Calculated properties

La3LuZr4O14 (space group R-3m) was studied in DFT-r2SCAN, where its atomic volume equals 14.0 A^3/atom.
tetragonal La₂Pd₄InAs₃ (space group P-4m2) was studied in DFT-r2SCAN, where its atomic volume equals 20.3 A^3/atom.
hexagonal V₄ZnAsN₂ (space group P-6m2) was studied in DFT-r2SCAN, where its atomic volume equals 11.7 A^3/atom.
Within DFT-r2SCAN, cubic BaSrMgIn (space group F-43m) is found to have an atomic volume of 37.2 A^3/atom.